Computed values

Q: What does r²SCAN give for I on the Te site (site 2 of 3) in trigonal Cd2Zn2SeTe3 (#156) (1-in-12 replacement)?
A: The calculated largest spacing between adjacent energy levels near the Fermi level is 0.664 eV and the calculated E_LUMO − E_HOMO is 0.000 eV.

Task: estimate the GGA-PBEsol result for Li substituting for Ge in TaGe2 (P3212) (1 in 18).
Answer: substitutional energy 0.2 eV

Task: estimate the r²SCAN result for the (110) surface of ZrFeRhGa (F-43m) (8.6 Å film).
Answer: electronic DOS in a window of about ±0.2 eV centered on the Fermi energy 0.762 states/eV per atom, spin polarization near EF -10.04 % and maximum site-projected spin moment 2.566 μB

Task: estimate the GGA-PBEsol result for a neutral Ga antisite on the In site (site 4 of 4) in triclinic In4GaBAs6 (#1) (36 atoms per supercell, pure elements as reference).
Answer: E_f -0.4 eV

Q: What does PET-OMat-S (machine-learned potential) give for cubic MgRhSb (#216) (remark: without LO-TO splitting)?
A: The highest optical phonon frequency at Γ is 239 cm⁻¹.

Task: estimate the N12 result for a (010)-oriented orthorhombic Mg5Rh6Bi surface (#65) (thickness t = 6.6 Å).
Answer: vacuum work function 4.1 eV

Q: What does HSE give for a (001)-oriented monoclinic Co2Pt2Ni5 surface (#12) (thickness t = 10.8 Å)?
A: The vacuum work function is 4.6 eV.

Task: estimate the optB86b-vdW result for a neutral Sc antisite on the La site (site 2 of 2) in orthorhombic La3ScO6 (#38) (30 atoms per supercell, pure elements as reference) (remark: doubtful: it includes the strain energy of another functional's geometry).
Answer: E_f 0.9 eV